According to DFT (r2SCAN), a HgSn₄(112̄0) slab [P6/mmm] has a surface energy γ of 0.4 J m⁻².
At the strained cells' stresses (r2SCAN) level, SrCuP₃ [P2₁2₁2₁] (temperature: 600, bands: hse06, carriers: holes, doping: 19) shows a longitudinal elastic constant supplied to AMSET of 122 GPa.
At the DFT (r2SCAN) level, Ni₄B₃ [Pnma] shows a shear modulus of elasticity of 119 GPa and a tensile modulus of 313 GPa.
According to DFT (r2SCAN), a TiSi₃₉C₄₀(201) slab [Pm] (remark: may be polar) has a surface energy γ of 3.7 J m⁻².
According to hybrid DFT (HSE06), Ti₄TeO₁₁ [P1̄] has a calculated lowest direct bandgap of 3.89 eV, a mass per unit volume of 4.15 g/cc and an energy relative to the most stable decomposition products of 1 meV/atom.
According to r2SCAN+rVV10, a Ca₂GeSe₃(101̄1) slab [P3̄m1] has a surface energy γ of 0.5 J m⁻².
According to DFT (r2SCAN), a BaSr₂Ca₂Ge₂N₆(112̄) slab [C2/m] has an IP of 2.6 eV.
At the DFT (r2SCAN) level, LiBaO [P4/nmm] shows an incompressibility of 39 GPa.
At the DFT (r2SCAN) level, the (110) surface of ZnSb2 [P21/c] shows a surface energy γ of 0.3 J m⁻².
At the r2SCAN+rVV10 level, BaLa2Au2ZnSb4 [I-42d] shows an incompressibility of 65 GPa.
At the DFT (r2SCAN) level, the (0001) surface of TlSc2PS2 [P-3m1] (remark: may be polar) shows a surface energy γ of 0.7 J m⁻².
According to hybrid DFT (HSE06), MgGaAsS [R3m] has a HSE06 conduction-band complexity factor of 1.1, a minimum eigenvalue of the electron effective mass tensor at the HSE06 level of 0.09 m_0, a maximum eigenvalue of the electron effective mass tensor at the HSE06 level of 0.25 m_0, a smallest HSE06 direct gap between the first and second conduction bands near the band edge of 1.2 eV, an assured n-type complexity factor calculated with the HSE06 hybrid functional of 1.1 and an assured HSE06 electron DOS effective mass of 0.12 m_0.
According to r2SCAN+rVV10, a BiPd₃Te₂(101̄3) slab [P6₃/mmc] has a surface energy γ of 0.8 J m⁻².
According to optB86b-vdW, SnC₂NH₈I₂Br [P1] has a net magnetic moment μ of 0.0 μB per atom.
At the DFT (r2SCAN) level, B3 MgS shows a high-frequency dielectric constant ε_∞ (r2SCAN) of 3.76. In experiments on MgS (rock salt, Fm-3m), the electronic permittivity is 5.1.
According to DFT (LDA), SrAlSn [P3m1] has a volume of 27 A^3/atom.
According to r2SCAN+U, a WO₃(110) slab [I4̄2d] has a surface energy γ of 0.7 J m⁻².
At the HSE06, with r2SCAN's spin-orbit correction level, Ga₂GeAs₂ [Imm2] (wavelength: 850, thickness: 800, diameter: 10, bias: 2.8, gap: HSE06, bands: hse06) shows a calculated band gap energy E_g of the photodiode material of 1.13 eV.
At the DFT (r2SCAN) level, a La₄YbSi₃O₁₃(112̄0) slab [P6₃] shows a surface energy γ of 1.4 J m⁻².
According to DFT (r2SCAN), HgAu₂SnS₄ [C2/m] has a volume of 24 A^3/atom.
At the DFT-PBEsol level, Hf₃SnO₈ [P4̄3m] shows a shear modulus of elasticity of 51 GPa and a tensile modulus of 142 GPa.
At the DFT (r2SCAN) level, a Ta₉Ir₈AuGa₂Ge₇(100) slab [Imm2] (remark: may be polar) shows a surface energy γ of 2.5 J m⁻².
According to DFT (r2SCAN), BaHg₃Ti₄O₁₂ [Im3̄] has a mass per unit volume of 7.97 g/cc and a cohesive energy (E_coh) of 5.22 eV atom⁻¹.
At the DFT (r2SCAN) level, V₄O₅ [I4/m] shows an incompressibility of 191 GPa.